Computed values

Task: estimate the PBEsol ΔSCF on r²SCAN geometries result for the complex formed by H at an interstitial site and H at an interstitial site in indium(III) phosphide (charge 0, atom: P with 4 In at 2.55 to 2.58 Å, 3.0 Å from the defect) (remark: such values missed their lab check, which had only other elements; one k-point can split like atoms by about 0.3 eV).
Answer: core-level P 2p binding-energy shift (relative to the perfect crystal) -0.04 eV

Q: What does r²SCAN ΔSCF give for the complex formed by H at an interstitial site and substitutional P on the Si site in 4H-carborundum in P6₃mc, #186 (4H polytype, charge 0, on the Si site with 4 C at 1.89 to 1.90 Å, atom: P with 1 H at 1.58 Å and 4 C at 1.84 to 1.98 Å, part of the defect) (remark: such values missed their lab check, which had only other elements)?
A: The core-level P 2p binding-energy shift (relative to P on Si's site at charge +1) is -0.82 eV, the initial-state part of the P 2p shift (relative to P on Si's site at charge +1) is -0.70 eV and the final-state (screening) part of the P 2p shift (relative to P on Si's site at charge +1) is -0.12 eV.